Relaxed structures from a DFT study of Co on Ga's site at the perfect basal screw dislocation in GaN (P63mc)

They can include metastable forms and reference structures, such as a clean host or a free molecule. Learned potentials proposed many of the starting structures, and made any amorphous part.

The defect in the dipole's cell (CoGa287N288, charge -2, net moment 2.9 μB), relaxed in r2SCAN:
576
Lattice="16.6421 -15.5336 1.5917 16.5744 15.5336 -1.592 0 0 12.7345" pbc="T T T"
N 23.266 7.442 -0.682
Ga 10.363 8.084 -0.63
N 12.206 7.448 -0.476
Ga 21.431 8.088 -0.514
N 21.434 10.043 -0.494
Ga 12.208 10.668 -0.49
N 21.427 4.874 -0.406
Ga 12.219 5.499 -0.419
N 17.736 7.458 -0.407
Ga 15.896 8.091 -0.399
N 15.898 10.04 -0.402
Ga 17.736 10.68 -0.396
N 15.904 4.864 -0.315
Ga 17.74 5.507 -0.324
N 17.733 12.63 -0.321
Ga 15.892 13.267 -0.296
N 12.205 2.26 -0.184
Ga 21.407 2.919 -0.248
N 17.724 2.274 -0.137
Ga 15.894 2.914 -0.147
N 15.928 -0.319 0.134
Ga 17.76 0.327 0.108
N 21.422 -0.326 0.178
Ga 12.241 0.315 0.179
N 3.86 2.274 0.209
Ga 29.731 2.902 0.215
N 17.769 -2.903 0.318
Ga 15.931 -2.268 0.296
Ga 23.245 0.322 0.269
N 12.246 -2.922 0.39
Ga 21.46 -2.273 0.402
N 10.431 -0.328 0.376
N 25.993 2.244 0.369
Ga 10.413 -2.272 0.534
Ga 23.307 -4.855 0.641
N 23.287 -2.914 0.598
Ga 7.61 2.9 0.561
N 7.613 4.85 0.61
Ga 26.051 5.471 0.647
N 10.404 -5.504 0.657
N 27.011 -5.502 0.933
Ga 6.7 -4.852 0.941
N 9.431 7.44 0.948
Ga 24.203 8.079 0.888
N 6.689 -2.896 0.965
Ga 27.017 -2.266 1.046
Ga 24.215 2.886 1.042
N 24.216 4.848 0.987
Ga 9.443 5.489 0.962
N 20.498 7.46 1.092
Ga 13.133 8.087 1.123
N 13.137 10.032 1.109
Ga 20.503 10.678 1.115
N 28.857 -2.929 1.203
Ga 4.853 -2.272 1.176
N 27.04 -0.358 1.165
N 9.394 2.245 1.243
N 13.147 4.858 1.197
Ga 20.502 5.508 1.188
N 14.974 7.452 1.192
Ga 18.66 8.094 1.178
N 18.662 10.045 1.187
Ga 14.971 10.677 1.192
Ga 6.645 0.349 1.317
N 18.663 4.871 1.273
Ga 14.981 5.502 1.264
N 14.974 12.624 1.28
Ga 18.656 13.268 1.279
N 4.837 -0.321 1.393
Ga 28.812 0.306 1.425
N 20.472 2.273 1.386
Ga 13.136 2.911 1.398
Ga 18.652 2.919 1.432
N 32.537 -0.318 1.461
Ga 1.145 0.328 1.485
N 14.969 2.27 1.46
N 14.999 -13.263 1.733
N 18.687 -0.315 1.725
Ga 15.002 0.321 1.709
Ga 20.521 0.334 1.739
Ga 18.678 -12.613 1.756
N 13.177 -0.325 1.786
N 28.804 2.256 1.795
Ga 4.795 2.924 1.841
N 18.698 -10.662 1.914
Ga 15.011 -10.035 1.927
N 15.009 -2.911 1.905
Ga 18.696 -2.264 1.901
N 24.237 -0.33 1.907
N 13.18 -10.679 1.997
Ga 20.535 -10.022 1.999
N 15.009 -8.082 1.995
Ga 18.696 -7.438 2.008
N 18.699 -5.488 1.996
Ga 15.009 -4.861 1.993
N 20.531 -2.901 2.001
Ga 13.171 -2.274 1.954
Ga 9.445 0.316 1.959
N 6.589 2.24 2.025
Ga 26.955 2.849 2.006
N 20.534 -8.074 2.093
Ga 13.166 -7.454 2.067
N 13.172 -5.502 2.077
Ga 20.541 -4.851 2.065
N 9.463 -8.099 2.242
N 9.463 -2.911 2.167
Ga 24.246 -2.237 2.192
N 26.993 4.834 2.195
Ga 6.664 5.489 2.191
Ga 24.236 -7.448 2.296
N 24.242 -5.498 2.257
Ga 9.472 -4.862 2.262
N 7.633 -5.497 2.51
Ga 26.078 -4.846 2.511
Ga 7.64 -2.259 2.546
N 23.266 7.445 2.5
N 26.066 -2.905 2.601
N 10.389 4.848 2.595
Ga 23.273 5.486 2.59
Ga 10.364 8.086 2.552
N 12.206 7.448 2.708
Ga 21.432 8.089 2.669
N 21.433 10.043 2.69
Ga 12.205 10.676 2.692
N 3.92 -2.903 2.768
Ga 29.772 -2.269 2.822
N 7.688 -0.316 2.756
Co 26.062 0.328 2.818
N 23.213 2.255 2.756
Ga 10.377 2.905 2.832
N 21.427 4.876 2.778
Ga 12.219 5.499 2.765
N 17.736 7.458 2.776
Ga 15.896 8.092 2.784
N 15.898 10.041 2.782
Ga 17.736 10.681 2.787
Ga 21.416 2.92 2.937
N 15.904 4.864 2.869
Ga 17.741 5.507 2.859
N 17.733 12.631 2.863
Ga 15.892 13.268 2.887
N 2.077 -0.316 3.05
N 29.783 -0.323 2.994
Ga 3.901 0.338 3.033
N 12.205 2.26 2.999
N 17.725 2.275 3.046
Ga 15.895 2.914 3.036
Ga 31.599 0.322 3.069
N 17.756 -13.259 3.325
Ga 15.922 -12.62 3.338
N 15.93 -0.318 3.318
Ga 17.762 0.328 3.292
N 21.465 -0.309 3.375
Ga 12.24 0.315 3.363
Ga 23.312 0.349 3.407
N 3.86 2.274 3.392
Ga 29.735 2.909 3.392
N 15.939 -10.669 3.505
Ga 17.773 -10.026 3.512
N 17.77 -2.902 3.502
Ga 15.932 -2.268 3.48
N 21.463 -10.658 3.592
Ga 12.241 -10.048 3.613
N 17.772 -8.075 3.593
Ga 15.932 -7.444 3.586
N 15.935 -5.493 3.586
Ga 17.775 -4.852 3.579
N 12.246 -2.921 3.573
Ga 21.475 -2.257 3.587
N 10.431 -0.328 3.56
N 25.999 2.304 3.632
N 12.239 -8.089 3.665
Ga 21.468 -7.44 3.698
N 21.472 -5.489 3.672
Ga 12.243 -4.869 3.674
Ga 10.412 -2.272 3.717
Ga 7.61 2.901 3.744
Ga 10.397 -7.46 3.819
N 10.404 -5.504 3.84
Ga 23.313 -4.839 3.825
N 23.304 -2.89 3.79
N 7.613 4.851 3.793
Ga 26.051 5.474 3.825
N 23.303 -8.092 3.867
N 27.011 -5.501 4.115
Ga 6.7 -4.853 4.124
N 6.689 -2.897 4.148
Ga 9.443 5.49 4.146
N 9.43 7.442 4.131
Ga 24.203 8.079 4.072
Ga 27.016 -2.226 4.233
Ga 24.234 2.909 4.23
N 24.211 4.871 4.176
N 20.499 7.461 4.276
Ga 13.132 8.089 4.305
N 13.136 10.036 4.29
Ga 20.503 10.679 4.298
N 28.85 -2.917 4.385
Ga 4.853 -2.272 4.359
N 27.072 -0.311 4.446
N 9.393 2.245 4.427
N 13.147 4.858 4.381
Ga 14.981 5.503 4.447
Ga 20.503 5.51 4.371
N 14.973 7.453 4.376
Ga 18.66 8.094 4.361
N 18.662 10.045 4.37
Ga 14.971 10.678 4.374
Ga 6.645 0.349 4.5
N 18.663 4.873 4.457
N 14.973 12.626 4.463
Ga 18.656 13.268 4.463
N 4.837 -0.321 4.576
N 32.537 -0.316 4.643
Ga 28.849 0.324 4.614
N 14.969 2.27 4.643
N 20.473 2.279 4.568
Ga 13.136 2.911 4.581
Ga 18.652 2.921 4.615
Ga 1.146 0.329 4.667
N 15.001 -13.262 4.915
Ga 18.679 -12.612 4.938
N 18.693 -0.313 4.906
Ga 15.002 0.321 4.891
Ga 20.527 0.341 4.915
N 13.177 -0.325 4.97
N 28.825 2.275 4.985
Ga 4.795 2.925 5.024
N 18.698 -10.661 5.097
Ga 15.012 -10.033 5.109
N 15.009 -2.91 5.087
Ga 13.171 -2.274 5.137
Ga 18.699 -2.263 5.083
Ga 9.445 0.316 5.143
N 13.181 -10.673 5.18
Ga 20.535 -10.021 5.181
N 15.01 -8.08 5.178
Ga 13.167 -7.451 5.247
Ga 18.697 -7.437 5.19
N 18.7 -5.487 5.179
Ga 15.01 -4.86 5.176
Ga 20.543 -4.849 5.246
N 20.534 -2.899 5.18
N 24.299 -0.308 5.187
N 6.589 2.24 5.208
Ga 26.991 2.926 5.165
N 20.535 -8.073 5.275
N 13.173 -5.5 5.26
N 9.464 -8.095 5.425
N 24.243 -5.493 5.441
Ga 9.472 -4.862 5.444
N 9.463 -2.91 5.35
Ga 24.254 -2.246 5.393
N 27.001 4.874 5.391
Ga 6.664 5.489 5.374
Ga 24.236 -7.445 5.479
N 7.633 -5.496 5.694
Ga 26.081 -4.846 5.691
Ga 7.64 -2.259 5.729
N 23.265 7.449 5.688
Ga 10.364 8.086 5.735
N 26.072 -2.904 5.783
N 10.389 4.849 5.778
Ga 23.271 5.492 5.775
N 7.687 -0.316 5.939
N 23.201 2.251 5.946
Ga 12.219 5.5 5.948
N 12.206 7.45 5.89
Ga 21.43 8.091 5.854
N 21.433 10.045 5.874
Ga 12.207 10.674 5.876
N 3.92 -2.902 5.951
Ga 29.773 -2.264 6.002
Ga 26.07 0.334 5.983
Ga 10.377 2.905 6.015
N 21.427 4.88 5.964
Ga 17.74 5.508 6.042
N 17.736 7.459 5.96
Ga 15.896 8.092 5.967
N 15.898 10.042 5.965
Ga 17.736 10.681 5.971
N 17.733 12.631 6.047
Ga 21.409 2.926 6.122
N 15.904 4.865 6.052
Ga 15.892 13.268 6.071
N 2.077 -0.316 6.234
N 29.799 -0.319 6.189
Ga 3.901 0.338 6.216
N 12.205 2.26 6.182
N 17.724 2.275 6.228
Ga 15.894 2.915 6.219
Ga 31.612 0.324 6.259
N 17.758 -13.258 6.508
Ga 15.924 -12.619 6.52
N 15.93 -0.318 6.5
Ga 12.24 0.315 6.546
Ga 17.762 0.328 6.472
N 21.448 -0.317 6.56
Ga 23.261 0.354 6.625
N 3.86 2.274 6.576
Ga 29.748 2.914 6.578
N 15.939 -10.667 6.687
Ga 17.774 -10.025 6.694
N 17.77 -2.902 6.683
Ga 15.932 -2.268 6.662
N 10.43 -0.328 6.743
N 21.463 -10.658 6.775
Ga 12.255 -10.032 6.798
N 12.244 -8.079 6.849
N 17.773 -8.075 6.775
Ga 15.932 -7.443 6.769
N 15.936 -5.492 6.769
Ga 17.775 -4.852 6.761
N 12.246 -2.921 6.756
Ga 21.467 -2.266 6.773
N 26.004 2.258 6.757
Ga 21.467 -7.441 6.881
N 21.47 -5.489 6.856
Ga 12.244 -4.869 6.858
Ga 10.412 -2.272 6.9
Ga 7.61 2.9 6.928
N 23.302 -8.091 7.049
Ga 10.398 -7.457 7.001
N 10.405 -5.501 7.024
Ga 23.312 -4.844 7.01
N 23.3 -2.893 6.978
N 7.613 4.851 6.976
Ga 26.051 5.493 7.012
N 27.012 -5.499 7.298
Ga 6.7 -4.851 7.307
N 6.689 -2.896 7.332
Ga 9.443 5.489 7.329
N 9.43 7.441 7.313
Ga 24.2 8.085 7.258
Ga 27.017 -2.256 7.416
Ga 24.223 2.903 7.411
N 24.219 4.859 7.358
Ga 4.853 -2.272 7.543
N 20.498 7.462 7.46
Ga 13.132 8.088 7.489
Ga 18.66 8.095 7.545
N 13.136 10.035 7.474
Ga 20.503 10.679 7.482
N 28.852 -2.916 7.569
N 27.038 -0.318 7.593
N 9.393 2.245 7.61
N 13.147 4.858 7.564
N 18.662 4.873 7.641
Ga 14.981 5.503 7.63
Ga 20.501 5.511 7.555
N 14.973 7.453 7.559
N 18.662 10.045 7.554
Ga 14.972 10.677 7.558
N 14.972 12.625 7.647
Ga 18.657 13.268 7.647
Ga 6.645 0.349 7.684
N 4.837 -0.321 7.759
N 32.541 -0.317 7.833
Ga 28.845 0.319 7.789
N 14.968 2.27 7.826
N 20.468 2.276 7.752
Ga 13.135 2.911 7.764
Ga 18.648 2.921 7.799
Ga 1.149 0.328 7.854
N 15.01 -13.26 8.102
Ga 18.679 -12.613 8.122
N 18.685 -0.315 8.09
Ga 15.001 0.321 8.074
Ga 20.514 0.339 8.103
N 13.176 -0.325 8.152
N 28.816 2.266 8.16
Ga 4.794 2.924 8.207
N 18.698 -10.662 8.281
Ga 15.017 -10.031 8.294
N 15.009 -2.91 8.27
Ga 13.171 -2.274 8.32
Ga 18.694 -2.265 8.267
Ga 9.445 0.316 8.326
Ga 26.985 2.907 8.337
N 13.186 -10.669 8.367
Ga 20.535 -10.022 8.365
N 15.011 -8.079 8.362
Ga 13.169 -7.448 8.434
Ga 18.696 -7.439 8.374
N 13.173 -5.498 8.445
N 18.698 -5.489 8.362
Ga 15.01 -4.859 8.36
Ga 20.54 -4.853 8.431
N 20.529 -2.903 8.364
N 24.289 -0.31 8.372
N 6.589 2.24 8.392
N 20.535 -8.074 8.458
N 9.463 -2.909 8.534
N 9.463 -8.085 8.612
N 24.242 -5.496 8.625
Ga 9.472 -4.86 8.628
Ga 24.248 -2.252 8.581
N 26.997 4.855 8.564
Ga 6.664 5.486 8.557
Ga 24.236 -7.449 8.663
N 7.633 -5.492 8.879
Ga 26.079 -4.853 8.876
Ga 7.64 -2.259 8.913
N 23.266 7.445 8.87
Ga 10.364 8.082 8.919
N 26.069 -2.908 8.966
N 10.389 4.848 8.962
Ga 23.272 5.487 8.958
Ga 21.43 8.09 9.038
N 3.92 -2.902 9.135
N 7.687 -0.316 9.123
N 23.198 2.243 9.126
N 21.427 4.877 9.146
Ga 12.219 5.499 9.132
N 12.206 7.448 9.074
N 17.735 7.458 9.144
N 15.898 10.041 9.148
N 21.434 10.044 9.058
Ga 12.206 10.671 9.061
Ga 29.773 -2.268 9.19
Ga 26.049 0.321 9.183
Ga 10.377 2.904 9.199
N 15.903 4.865 9.236
Ga 17.739 5.508 9.226
Ga 15.895 8.092 9.151
Ga 17.736 10.681 9.155
N 17.733 12.631 9.23
Ga 21.406 2.923 9.305
Ga 15.892 13.268 9.255
N 2.079 -0.316 9.419
N 29.784 -0.322 9.366
Ga 3.902 0.338 9.401
Ga 31.604 0.322 9.441
N 12.205 2.26 9.366
N 17.722 2.275 9.412
Ga 15.892 2.915 9.403
N 17.76 -13.259 9.694
Ga 15.927 -12.619 9.708
N 15.926 -0.319 9.683
N 21.44 -0.321 9.741
Ga 12.241 0.315 9.73
Ga 17.755 0.328 9.656
Ga 15.93 -2.268 9.846
Ga 23.255 0.344 9.823
N 3.86 2.274 9.761
Ga 29.74 2.908 9.762
N 15.941 -10.668 9.873
Ga 17.775 -10.026 9.879
Ga 17.774 -4.854 9.945
N 12.246 -2.92 9.94
N 17.767 -2.904 9.866
N 10.431 -0.327 9.927
N 25.999 2.25 9.923
N 21.462 -10.659 9.958
Ga 12.253 -10.036 9.981
N 12.241 -8.083 10.033
N 17.773 -8.076 9.959
Ga 15.932 -7.443 9.954
N 15.934 -5.493 9.954
N 21.468 -5.494 10.039
Ga 12.244 -4.868 10.042
Ga 21.461 -2.271 9.956
Ga 21.466 -7.444 10.064
Ga 10.413 -2.271 10.084
Ga 7.61 2.9 10.112
N 23.301 -8.095 10.232
Ga 10.399 -7.453 10.188
N 10.405 -5.5 10.208
Ga 23.308 -4.85 10.194
N 23.293 -2.9 10.158
N 7.613 4.85 10.161
Ga 26.05 5.484 10.194
Ga 24.201 8.081 10.44
N 27.012 -5.503 10.481
Ga 6.7 -4.85 10.492
N 6.689 -2.895 10.516
N 24.218 4.852 10.54
Ga 9.444 5.488 10.513
N 9.431 7.439 10.498
Ga 27.014 -2.265 10.605
Ga 24.215 2.895 10.598
N 20.498 7.46 10.644
Ga 4.853 -2.272 10.727
N 13.147 4.858 10.748
Ga 20.501 5.51 10.739
N 14.974 7.452 10.743
Ga 13.132 8.086 10.673
Ga 18.66 8.094 10.729
N 13.137 10.032 10.657
N 18.662 10.045 10.738
Ga 14.971 10.676 10.742
Ga 20.503 10.678 10.666
N 28.851 -2.92 10.754
N 27.029 -0.327 10.758
N 9.394 2.245 10.794
N 18.661 4.872 10.824
Ga 14.981 5.502 10.815
N 14.974 12.623 10.83
Ga 18.656 13.267 10.83
N 4.838 -0.321 10.944
Ga 6.645 0.349 10.868
N 20.465 2.274 10.934
Ga 13.135 2.91 10.948
N 32.538 -0.318 11.013
Ga 1.147 0.328 11.036
Ga 28.836 0.312 10.977
N 14.969 2.27 11.011
Ga 18.647 2.92 10.982
N 15.003 -13.262 11.284
Ga 18.679 -12.613 11.308
N 13.176 -0.325 11.337
N 18.677 -0.317 11.271
Ga 15.001 0.321 11.259
Ga 20.505 0.335 11.285
N 28.809 2.26 11.342
Ga 4.795 2.924 11.392
N 13.182 -10.675 11.549
N 18.698 -10.662 11.466
Ga 15.014 -10.033 11.478
Ga 20.535 -10.023 11.549
N 15.01 -8.081 11.546
N 18.696 -5.49 11.546
Ga 15.01 -4.86 11.544
N 15.009 -2.91 11.455
N 20.524 -2.908 11.546
Ga 13.171 -2.274 11.505
Ga 18.692 -2.266 11.45
N 24.279 -0.318 11.536
Ga 9.445 0.317 11.51
Ga 26.978 2.898 11.524
N 20.534 -8.075 11.642
Ga 13.168 -7.451 11.618
Ga 18.695 -7.44 11.558
N 13.173 -5.501 11.629
Ga 20.538 -4.857 11.615
N 6.59 2.24 11.576
N 9.463 -2.91 11.718
N 26.995 4.848 11.744
Ga 6.664 5.487 11.742
N 9.463 -8.092 11.793
Ga 24.235 -7.454 11.846
N 24.24 -5.505 11.806
Ga 9.472 -4.861 11.813
Ga 24.243 -2.259 11.762
N 7.633 -5.495 12.061
Ga 26.076 -4.86 12.06
N 26.062 -2.92 12.145
Ga 7.64 -2.259 12.097
N 10.389 4.848 12.146
Ga 23.273 5.483 12.143
N 3.92 -2.903 12.319
N 7.688 -0.315 12.307
N 23.196 2.235 12.304
Ga 29.773 -2.268 12.376
Ga 26.039 0.301 12.384
Ga 10.377 2.905 12.383
N 29.788 -0.324 12.546
N 2.077 -0.316 12.602
Ga 3.901 0.338 12.585
Ga 31.601 0.321 12.624
N 17.757 -13.259 12.877
Ga 15.922 -12.62 12.892
N 15.939 -10.669 13.056
N 21.463 -10.659 13.143
Ga 17.773 -10.026 13.063
N 17.772 -8.076 13.144
Ga 15.931 -7.444 13.138
N 15.935 -5.494 13.138
Ga 17.774 -4.854 13.13
Ga 12.25 -10.041 13.165
N 12.24 -8.087 13.216
Ga 21.465 -7.445 13.249
N 21.465 -5.496 13.224
Ga 12.243 -4.87 13.226
N 23.302 -8.094 13.418
Ga 10.397 -7.459 13.372
